Computed values

| Formula | System | Theory | Remark | Result |
|---|---|---|---|---|
| clean (100)-oriented TiN surface | surface Ti atom (bonded to 5 N, and to O of the adsorbate; 0.1 Å above the adsorbate-free surface's top heavy atom; one of 2 alike) beside intact adsorbed O3, surface coverage 0.86 nm⁻² | r²SCAN ΔSCF on r²SCAN+rVV10 geometries | its lab check passed, but had no case like this; at best metastable, as a reacted form is lower | core-level Ti 2p3/2 binding-energy shift (relative to the substrate's own line) 0.51 eV; initial-state part of the Ti 2p3/2 shift (relative to the substrate's own line) 0.45 eV; final-state (screening) part of the Ti 2p3/2 shift (relative to the substrate's own line) 0.06 eV |
| bare C54-TiSi2(001) | surface Ti atom (bonded to 8 Si, and to F of the adsorbate; 0.1 Å above the adsorbate-free surface's top heavy atom) beside adsorbed atomic F, coverage 0.64 per nm² | PBEsol ΔSCF on r²SCAN+rVV10 geometries | its lab check passed, but had no case like this; the thin slab distorts; the surface is metastable, as it has a lower form | core-level Ti 2p3/2 binding-energy shift (relative to the substrate's own line) 1.08 eV |